Compound	Space group	Functional	Result
Sr3MnTi2O9	P-3m1	r2SCAN+U	number of 3d electrons per manganese atom in filled states 4.8; centre of gravity of the occupied Mn 3d states with respect to the top of the valence band -4.10 eV; number of 3d electrons per titanium atom in filled states 2.0; centre of gravity of the occupied Ti 3d states with respect to the top of the valence band -3.43 eV; number of 2p electrons per oxygen atom in filled states 5.1; centre of gravity of the occupied O 2p states with respect to the top of the valence band -2.36 eV
TaPdGe	Pnma	DFT (r2SCAN)	number of 5d electrons per tantalum atom in filled states 4.1; occupied Ta 5d band centre relative to EF -2.57 eV; number of 4d electrons per palladium atom in filled states 9.2; occupied Pd 4d band centre relative to EF -4.15 eV; number of 4s electrons per germanium atom in filled states 1.3; occupied Ge 4s band centre relative to EF -10.09 eV
Ta4InGeC2	P-6m2	DFT (r2SCAN)	number of 4s electrons per germanium atom in filled states 1.3; occupied Ge 4s band centre relative to EF -9.39 eV; number of 4p electrons per germanium atom in filled states 2.9; occupied Ge 4p band centre relative to EF -3.65 eV; number of 2p electrons per carbon atom in filled states 3.3; occupied C 2p band centre relative to EF -5.29 eV
CaTaAsO6	P-31c	DFT (r2SCAN)	number of 2p electrons per oxygen atom in filled states 5.0; centre of gravity of the occupied O 2p states with respect to the top of the valence band -2.06 eV
C2H9ClFeN3O3S	P-1	r2SCAN+rVV10	number of 3d electrons per iron atom in filled states 6.5; centre of gravity of the occupied Fe 3d states with respect to the top of the valence band -1.75 eV; number of 2p electrons per carbon atom in filled states 2.9; centre of gravity of the occupied C 2p states with respect to the top of the valence band -5.79 eV; number of 2p electrons per oxygen atom in filled states 4.3; centre of gravity of the occupied O 2p states with respect to the top of the valence band -5.45 eV
Ag2ZnPdF6	P2_1/c	DFT (r2SCAN)	number of 2p electrons per fluorine atom in filled states 5.7; centre of gravity of the occupied F 2p states with respect to the top of the valence band -4.35 eV
PbSn(PO4)2	P2_1/c	DFT (r2SCAN)	number of 6s electrons per lead atom in filled states 1.9; centre of gravity of the occupied Pb 6s states with respect to the top of the valence band -4.59 eV; number of 6p electrons per lead atom in filled states 0.8; centre of gravity of the occupied Pb 6p states with respect to the top of the valence band -3.07 eV; number of 5s electrons per tin atom in filled states 0.6; centre of gravity of the occupied Sn 5s states with respect to the top of the valence band -8.10 eV
C12H12BF2N3O	P-1	r2SCAN+rVV10	number of 2p electrons per oxygen atom in filled states 4.6; centre of gravity of the occupied O 2p states with respect to the top of the valence band -4.68 eV; number of 2p electrons per nitrogen atom in filled states 3.6; centre of gravity of the occupied N 2p states with respect to the top of the valence band -3.95 eV; number of 2p electrons per fluorine atom in filled states 5.5; centre of gravity of the occupied F 2p states with respect to the top of the valence band -4.34 eV